Calculated properties

The point defect Mg_Al in orthorhombic pentalithium aluminate in Pbca, orthorhombic was studied in r²SCAN with HSE06 band edges (remark: further charges may be stable), where its 300 K emission peak width (FWHM) for capture of a CBM electron by the 0 charge state equals 0.74 eV.
The point defect Co_Cu in monoclinic LaCuS2 in P2_1/c, monoclinic was studied in r²SCAN with HSE06 band edges, where its 300 K emission peak width (FWHM) for capture of a CBM electron by the +1 charge state equals 0.31 eV.
Within r²SCAN with HSE06 band edges, S vacancy in La3MgAlS7 in P63 (site 6c at 0.1 0.58 0.27) is found to have a 300 K emission peak width (FWHM) for capture of a VBM hole by the 0 charge state of 0.51 eV.
Within r²SCAN with HSE06 band edges, the point defect Li_Mg in rhombohedral Ba2Mg(BO3)2 in R-3m, rhombohedral (remark: further charges may be stable) is found to have a 300 K emission peak width (FWHM) for capture of a CBM electron by the 0 charge state of 0.76 eV.
Ti on Al's site in Al2Si2O7 in C2/c was studied in r²SCAN with HSE06 band edges, where its 300 K emission peak width (FWHM) for capture of a VBM hole by the 0 charge state equals 0.79 eV.
Mg on La's site in LaPS4 in I41/acd (site 8a at 0 0.25 0.38) was studied in r²SCAN+rVV10 with HSE06 band edges, where its 300 K emission peak width (FWHM) for capture of a CBM electron by the 0 charge state equals 0.43 eV.
The point defect C_O in orthorhombic barium titanate in C222_1, orthorhombic (8c site (0.0, 0.16, 0.92)) was studied in r²SCAN with HSE06 band edges, where its 300 K emission peak width (FWHM) for capture of a VBM hole by the +2 charge state equals 0.69 eV.
Within r²SCAN with HSE06 band edges, the point defect V_Y in trigonal Rb2TbYO4 in P-3m1, trigonal is found to have a 300 K emission peak width (FWHM) for capture of a CBM electron by the -2 charge state of 0.54 eV.
Within r²SCAN with HSE06 band edges, the point defect Si_B in tetragonal Cu2AlBS4 in I-4, tetragonal is found to have a 300 K emission peak width (FWHM) for capture of a VBM hole by the -1 charge state of 0.47 eV.
Within r²SCAN with HSE06 band edges, the point defect Ba_Ge in zinc blende GeSi in F-43m, cubic (remark: further charges may be stable) is found to have a 300 K emission peak width (FWHM) for capture of a VBM hole by the -1 charge state of 0.31 eV.
The point defect Zr_In in CrVO4-type indium phosphate was studied in r²SCAN with HSE06 band edges (remark: further charges may be stable), where its 300 K emission peak width (FWHM) for capture of a VBM hole by the 0 charge state equals 0.72 eV.
Within r²SCAN with HSE06 band edges, the point defect Al_Mg in ordered inverse spinel magnesium orthotitanate (crystallographic site 4a located at 0, 0.25, 0) (remark: further charges may be stable) is found to have a 300 K emission peak width (FWHM) for capture of a VBM hole by the 0 charge state of 0.68 eV.
Within r²SCAN+rVV10 with HSE06 band edges, F on Se's site in 2H-MoSe2 in P63/mmc (remark: The perfect crystal gains by a distortion that a defect or a carrier set off in another calculation, so it is probably unstable at 0 K, and these numbers are for the undistorted form) is found to have a 300 K emission peak width (FWHM) for capture of a CBM electron by the +1 charge state of 0.30 eV.
The point defect Fe_Cu in monoclinic CuGaOS in P2_1/c, monoclinic was studied in r²SCAN with HSE06 band edges, where its 300 K emission peak width (FWHM) for capture of a VBM hole by the 0 charge state equals 0.25 eV.
Within r²SCAN with HSE06 band edges, F on O's site in In6WO12 in R-3 (site 18f at 0.02 0.18 0.88) (remark: further charges may be stable) is found to have a 300 K emission peak width (FWHM) for capture of a VBM hole by the 0 charge state of 0.67 eV.
Within r²SCAN+rVV10 with HSE06 band edges, the point defect V_P in orthorhombic BaCaMgAsP in Cmc2_1, orthorhombic (remark: further charges may be stable) is found to have a 300 K emission peak width (FWHM) for capture of a CBM electron by the +2 charge state of 0.32 eV.